Simulation summary

When P63/mcm Sc5Si3(10-10) on C2/m HgCdO2(11-1) is calculated with r2SCAN+rVV10 (remark: this method failed a lab check: work of separation), the work of separation is 4.88 J/m². We ran r2SCAN+rVV10 on a MgO2H2 (0001)/germanium (110) stack, lattice match 2 and found that its work of separation is 0.218 J/m², its shortest interatomic distance across the interface is 2.53 Å and its interfacial dipole energy is -0.443 eV. When a zirconium diselenide (0001)/calcium orthostannate (010) stack is calculated with r2SCAN+rVV10, the work of separation is 0.492 J/m², the shortest interatomic distance across the interface is 2.76 Å and the interfacial dipole energy is 1.25 eV. When a calcium sulfide (100)/hexagonal copper aluminum oxide (10-10) stack is calculated with r2SCAN+rVV10 with HSE06 band edges, the VBO (CaS − CuAlO2) is 0.800 eV and the CBO (CaS − CuAlO2) is 0.692 eV. We ran r²SCAN on orthorhombic TaW3 [Immm] and found that its formation energy from the elements is -0.09 eV per atom. When Ca3CdZr2Ti2O12 [P42] is calculated with r²SCAN, the calculated direct gap Eg^dir is 2.97 eV. We ran r2SCAN+rVV10 on a magnesium metagermanate (110)/indium germanate (010) stack and found that its work of separation is 1.14 J/m², its shortest interatomic distance across the interface is 2.06 Å and its interfacial dipole energy is -0.422 eV. We ran r2SCAN+rVV10 with HSE06 band edges on rhodium (001) deposited on zinc oxide (11−20) and found that its Schottky barrier Φn is 0.431 eV. We ran r²SCAN on LaRuGeF [P4/nmm] and found that its density ρ is 7.58 g/cm³, its E_compound − E_competing phases is 28 meV/atom, its atomization energy per atom is 5.71 eV per atom and its DOS at the Fermi level is 0.28 per eV per atom. When a sodium bromide (110)/zinc aluminum telluride (100) stack, lattice match 3 is calculated with r2SCAN+rVV10, the work of separation is 0.124 J/m², the shortest interatomic distance across the interface is 3.29 Å and the interfacial dipole energy is 0.127 eV. When a strontium oxide (100)/tetragonal barium titanate (100) stack is calculated with r2SCAN+rVV10 with HSE06 band edges, the VBO (SrO − BaTiO3) is 0.178 eV and the CBO (SrO − BaTiO3) is 1.67 eV. We ran r2SCAN+rVV10 on a copper (111)/monoclinic gallium oxide (100) stack and found that its shortest interatomic distance across the interface is 2.25 Å and its interfacial dipole energy is 0.479 eV. When a Ru5Si3 (100)/gallium fluoride (0001) stack is calculated with r2SCAN+rVV10, the shortest interatomic distance across the interface is 1.71 Å and the interfacial dipole energy is -3.24 eV. We ran r2SCAN+rVV10 on platinum (001) deposited on magnesium gallate (001) and found that its metal–substrate distance is 2.19 Å. When Fm-3m CaF2(111) on I41/a CaMoO4(101), fit 2 is calculated with r2SCAN+rVV10, the work of separation is 0.650 J/m², the shortest interatomic distance across the interface is 2.27 Å and the interfacial dipole energy is 0.459 eV. When P63/mmc MnAs(10-10) on Pm-3m SrTiO3(100), fit 2 is calculated with r2SCAN+rVV10 with HSE06 band edges (remark: this method failed a lab check: a barrier's change between two metals on one substrate), the Schottky barrier Φn is 0.495 eV and the Schottky barrier Φp is 2.84 eV. When Pm-3m CoGa(110) on Fm-3m MgO(100) is calculated with r2SCAN+rVV10 (remark: this method failed a lab check: work of separation), the work of separation is 0.599 J/m². We ran r2SCAN+rVV10 on an iron trigallide (001)/zinc chloride (010) stack and found that its work of separation is 1.06 J/m², its shortest interatomic distance across the interface is 2.33 Å and its interfacial dipole energy is -0.221 eV. We ran HSE06 + spin-orbit coupling on the junction between In0.4375Ga0.5625As and Al0.0625Ga0.9375As, (001) orientation, at the in-plane lattice constant of GaAs and found that its CBO (Al0.0625Ga0.9375As − In0.4375Ga0.5625As) is 0.391 eV, its VBO (In0.4375Ga0.5625As − Al0.0625Ga0.9375As) is 0.198 eV, its calculated band gap Eg of In0.4375Ga0.5625As is 0.784 eV and its calculated band gap Eg of Al0.0625Ga0.9375As is 1.37 eV. We ran r2SCAN+rVV10 with HSE06 band edges on a ruthenium (0001) contact on hexagonal gallium nitride (10-10) (remark: this method failed a lab check: a barrier's change between two metals on one substrate) and found that its Schottky barrier Φn is 1.39 eV and its Schottky barrier Φp is 1.81 eV. In the lab, Ru on GaN shows a Schottky barrier for electrons of 1.04 eV (n-type, Pt/Ru bilayer contact, C-V). When a barium hexafluorostannate (01-12)/indium fluoride (10-14) stack is calculated with r2SCAN+rVV10, the work of separation is 1.22 J/m², the shortest interatomic distance across the interface is 2.06 Å and the interfacial dipole energy is -1.28 eV. We ran r2SCAN+rVV10 with HSE06 band edges on a potassium magnesium fluoride (110)/lanthanum hafnate (110) stack and found that its VBO (KMgF3 − La2Hf2O7) is -3.67 eV and its CBO (KMgF3 − La2Hf2O7) is 0.225 eV. When a palladium (111)/chromium (111) stack is calculated with r2SCAN+rVV10, the work of separation is 4.32 J/m², the shortest interatomic distance across the interface is 2.47 Å and the contact potential difference Φ(Pd) − Φ(Cr) is 1.59 eV. When the junction between NaTa0.5Sb0.5O3 and lead titanate, (001) orientation, at the in-plane lattice constant of LaGaO3 is calculated with a dielectric-dependent hybrid + spin-orbit coupling (remark: this method failed a lab check: barrier for electrons), the CBO (PbTiO3 − NaTa0.5Sb0.5O3) is -1.17 eV. We ran HSE06 + spin-orbit coupling on the junction between In0.0625Ga0.9375As0.5625Sb0.4375 and In0.75Al0.25As0.9375Sb0.0625, (001) orientation, at the in-plane lattice constant of InP and found that its CBO (In0.75Al0.25As0.9375Sb0.0625 − In0.0625Ga0.9375As0.5625Sb0.4375) is -0.215 eV, its VBO (In0.0625Ga0.9375As0.5625Sb0.4375 − In0.75Al0.25As0.9375Sb0.0625) is 0.326 eV, its calculated band gap Eg of In0.0625Ga0.9375As0.5625Sb0.4375 is 0.648 eV and its calculated band gap Eg of In0.75Al0.25As0.9375Sb0.0625 is 0.759 eV. When P63/mmc C(0001) on P21/m Ir4Si5(10-1) is calculated with r2SCAN+rVV10, the work of separation is 0.416 J/m², the shortest interatomic distance across the interface is 3.00 Å and the contact potential difference Φ(C) − Φ(Ir4Si5) is -0.502 eV. We ran r2SCAN+rVV10 with HSE06 band edges on a tantalum dioxide (100) contact on tungsten disulfide (0001) (remark: this method failed a lab check: a barrier's change between two metals on one substrate) and found that its Schottky barrier Φn is 0.534 eV and its Schottky barrier Φp is 0.970 eV. When Fm-3m BaF2(110) on P-43m Cu3TaS4(110) is calculated with r2SCAN+rVV10, the work of separation is 0.605 J/m², the shortest interatomic distance across the interface is 1.88 Å and the interfacial dipole energy is -1.20 eV. When Pnnm CaCl2(100) on P42/ncm AuI(001) is calculated with r2SCAN+rVV10 with HSE06 band edges, the VBO (CaCl2 − AuI) is -3.44 eV and the CBO (CaCl2 − AuI) is 1.51 eV. When the molybdenum (110)/ML WSi2N4 junction is calculated with r2SCAN+rVV10 with HSE06 band edges (remark: this method failed a lab check: a barrier's change between two contacts, against spectra), the Schottky barrier Φn is 0.304 eV and the Schottky barrier Φp is 2.39 eV. We ran r2SCAN+rVV10 with HSE06 band edges on a bilayer with hafnium disulfide on top of SiH (remark: this method failed a lab check: barrier for holes) and found that its VBO (SiH − HfS2) is 1.35 eV. We ran r2SCAN+rVV10 with HSE06 band edges on P-3m1 MgI2(01-11) on Pnnm OsSb2(010) and found that its VBO (MgI2 − OsSb2) is -1.21 eV and its CBO (MgI2 − OsSb2) is 2.04 eV.